| Compound | Symmetry | Case | Theory | Ionization potential (IP) [eV] |
|---|---|---|---|---|
| BiAuCl6 | P-1 | (1-11) surface, ending in Cl over half a plane of Au and 3 Cl, from the bulk band edges | r2SCAN+rVV10 | 8.1 |